Computed values

r2SCAN+rVV10 gives the reaction O-MoOCl3* + H2S → O-MoOCl2(SH)* + HCl (co-reactant's ligand exchange; following O-H* + MoOCl4 → O-MoOCl3* + HCl; the grafted Mo is bonded to one O of the surface) on alpha-cristobalite SiO2 (101) surface, single silanol coverage 4.9 /nm² (1.63 nm² supercell) a zero-point energy correction to the activation energy from the adsorbed state of -0.08 eV, a ZPE correction to the apparent activation barrier, measured from the separated reactants of 0.01 eV, a zero-point correction to E_ads before reaction of 0.09 eV and a zero-point correction to ΔE_rxn, from the separated reactants to the separated products of 0.01 eV.